Simulation summary

According to ωB97M-V without VV10//ωB97X-D3(BJ), gaseous WSCl4 (name: tetrachlorosulfidotungsten) (remark: not checked against measurements) has a static isotropic electronic polarizability α_iso of 18.3 Å3.
According to ωB97M-V without VV10//ωB97X-D3(BJ), gaseous GaMe2I (name: iododimethylgallium) (remark: not checked against measurements) has a static isotropic electronic polarizability α_iso of 13.6 Å3.
At the ωB97M-V without VV10//ωB97X-D3(BJ) level, gaseous SrI (name: strontium monoiodide) (remark: not checked against measurements) shows a static isotropic electronic polarizability α_iso of 26.9 Å3.
At the ωB97M-V without VV10//ωB97X-D3(BJ) level, gaseous SeF (name: selenium monofluoride) (remark: not checked against measurements) shows a static isotropic electronic polarizability α_iso of 4.12 Å3.
According to ωB97M-V without VV10//ωB97X-D3(BJ), gaseous CoCl2(OH2) (name: aquadichlorocobalt) (remark: not checked against measurements) has a static isotropic electronic polarizability α_iso of 9.45 Å3.
According to ωB97M-V without VV10//ωB97X-D3(BJ), gaseous MnCp2 (name: bis(cyclopentadienyl)manganese) (remark: not checked against measurements; a ground state's spin is unsure) has a static isotropic electronic polarizability α_iso of 18.4 Å3.
At the ωB97M-V without VV10//ωB97X-D3(BJ) level, gaseous HfMeF2 (name: difluoro(methyl)hafnium) (remark: not checked against measurements) shows a static isotropic electronic polarizability α_iso of 9.20 Å3.
According to ωB97M-V without VV10//ωB97X-D3(BJ), gaseous AlMe(nPr) (name: methyl(propyl)aluminium) (remark: not checked against measurements) has a static isotropic electronic polarizability α_iso of 14.0 Å3.
At the ωB97M-V without VV10//ωB97X-D3(BJ) level, gaseous AsEt2 (name: diethylarsenic) (remark: not checked against measurements) shows a static isotropic electronic polarizability α_iso of 12.8 Å3.
At the ωB97M-V without VV10//ωB97X-D3(BJ) level, gaseous Ir(acac)(C2H4) (name: (acetylacetonato)(ethylene)iridium) (remark: not checked against measurements) shows a static isotropic electronic polarizability α_iso of 20.4 Å3.
At the ωB97M-V without VV10//ωB97X-D3(BJ) level, gaseous Al(PH3) (name: (phosphine)aluminium) (remark: not checked against measurements) shows a static isotropic electronic polarizability α_iso of 15.3 Å3.
According to ωB97M-V without VV10//ωB97X-D3(BJ), gaseous TiCl3(SMe) (name: trichloro(methanethiolato)titanium) (remark: not checked against measurements) has a static isotropic electronic polarizability α_iso of 17.0 Å3.